| formula | case | method | remark | result |
|---|---|---|---|---|
| antipolar Pbca phase of ZrO2 with La substituted on 6.25% of the cation sites and 1.56% of the O sites vacant for charge compensation | lattice-matched to the polar phase's (111) plane under -1% biaxial strain, own minimum-energy orientation, cation disorder from a single Zr30La2O63 SQS | r²SCAN+rVV10 | - | effective coordination number (ECN) of La 6.5; mean La bond length 2.380 Å; effective coordination number (ECN) of Zr 6.7; mean Zr bond length 2.142 Å; effective coordination number (ECN) of O 3.4; mean O bond length 2.145 Å |
| tetragonal (P42/nmc) Hf0.5Zr0.5O2 co-doped with 3.12 at.% La and 3.12 at.% P (cation basis) | 0 GPa, Hf15Zr15LaPO64 quasirandom supercell, single configuration | r²SCAN+rVV10 | the tetragonal cell is distorted, and is tetragonal only on average | effective coordination number (ECN) of La 7.8; mean La bond length 2.407 Å; effective coordination number (ECN) of Hf 6.4; mean Hf bond length 2.129 Å; effective coordination number (ECN) of Zr 6.6; mean Zr bond length 2.144 Å |
| polar o-HfO2 co-doped on the cation sublattice with La (6.25%) and V (6.25%) | 0 GPa, Hf28La2V2O64 quasirandom supercell, single configuration | r²SCAN+rVV10 | - | effective coordination number (ECN) of La 6.8; mean La bond length 2.374 Å; effective coordination number (ECN) of Hf 6.5; mean Hf bond length 2.125 Å; effective coordination number (ECN) of V 4.4; mean V bond length 1.820 Å |
| antipolar orthorhombic (Pbca) HfO2 with La on 12.5% of the cation sites and compensating vacancies on 3.12% of the O sites, with the dopants clustered on neighbouring sites | Hf28La4O62 cell at its equilibrium lattice parameters | r²SCAN+rVV10 | - | effective coordination number (ECN) of La 6.6; mean La bond length 2.399 Å; effective coordination number (ECN) of Hf 6.5; mean Hf bond length 2.127 Å; effective coordination number (ECN) of O 3.2; mean O bond length 2.139 Å |
| vacancy-compensated antipolar Pbca-ZrO2 (6.25 cation% La, 6.25 cation% Sc, 3.12% of O sites vacant) | 0 GPa, Zr28La2Sc2O62 quasirandom supercell, single configuration | r²SCAN+rVV10 | - | effective coordination number (ECN) of La 6.2; mean La bond length 2.399 Å; effective coordination number (ECN) of Zr 6.6; mean Zr bond length 2.141 Å; effective coordination number (ECN) of Sc 6.8; mean Sc bond length 2.166 Å |
| antipolar Pbca phase of ZrO2 with La substituted on 12.5% of the cation sites and 3.12% of the O sites vacant for charge compensation | lattice-matched to the polar phase's (111) plane under -2% biaxial strain, own minimum-energy orientation, cation disorder from a single Zr28La4O62 SQS | r²SCAN+rVV10 | - | effective coordination number (ECN) of La 7.2; mean La bond length 2.418 Å; effective coordination number (ECN) of Zr 6.6; mean Zr bond length 2.138 Å; effective coordination number (ECN) of O 3.3; mean O bond length 2.152 Å |